Computed values

Within rev-vdW-DF2, the reaction Ir(hfac)(CO)2* → Ir(CO)2* + hfac* on Ir(111) precovered with 1.2 hfac per nm² (1.61 nm² cell, hfac: hexafluoroacetylacetonate) (remark: this method missed its lab check on clean surfaces' barriers; the barrier may be too high, as the path starts above the reactants' lowest state; DFT didn't follow the whole path) is found to have an activation barrier from the adsorbed reactant of 1.35 eV and an energy of the transition state relative to the gas-phase reactant of -1.49 eV.